DFT results

Os1 Pt3 Si4 Th2 (space group P-4m2, tetragonal) was studied in r²SCAN, where its worst-axis ρ0λ equals 46.2 ×10⁻¹⁶ Ω m².
C13H10BF2N3 (space group Cc) was studied in r2SCAN + spin-orbit coupling, where its VB spin splitting equals 0.00 meV and its conduction-band spin splitting equals 0.00 meV.
Within r2SCAN+rVV10, CIPS (CuInP2S6) is found to have a valence-band density-of-states effective mass of 3.5 mₑ, an effective density of states for holes at T = 300 K of 1.6e+20 cm^-3 and an E(VB) − E(VB−1) of 0.00 eV.
Within r²SCAN, C15 YbPt2 is found to have a shear modulus G of 72.8 GPa, a Young's modulus of 190 GPa, a negative ratio of transverse to axial strain of 0.31, a calculated density of 16.9 g/cm3, a hydrostatic bulk modulus of 163 GPa and a universal anisotropy of 0.23.